Computed values

Q: What does SevenNet-0 (machine-learned potential) give for a two-dimensional (2D) nanosheet of MoSSe (under an in-plane biaxial strain of +1%) (remark: without LO-TO splitting)?
A: The top optical phonon is 417 cm-1.